{"formula": "elementary step CH3CC* + * → CH2CC* + H* on Mo(111)", "xc": "r²SCAN+rVV10//rev-vdW-DF2", "remark": "the same calculation in rev-vdW-DF2 missed its lab check", "reaction barrier measured from the adsorbed reactant [eV]": 0.43}
{"formula": "the reaction Ru(dmbd)* → Ru* + dmbd* on Ru(0001)", "case": "dmbd: 2,3-dimethylbutadiene", "xc": "rev-vdW-DF2", "remark": "this method missed its lab check; DFT didn't follow the whole path", "reaction barrier measured from the adsorbed reactant [eV]": 0.74}
{"formula": "acac ligand loss from adsorbed Rh(acac)(CO)2 to give Rh(CO)2* and acac* on Rh(111)", "case": "acac: acetylacetonate", "xc": "r²SCAN+rVV10//rev-vdW-DF2", "remark": "the same calculation in rev-vdW-DF2 missed its lab check; the barrier may be too low, as DFT didn't follow the whole path; DFT didn't follow the whole path; the slab's lower magnetic state isn't used", "reaction barrier measured from the adsorbed reactant [eV]": 0.95, "E_a,app (from the gas-phase reactant) [eV]": -2.99}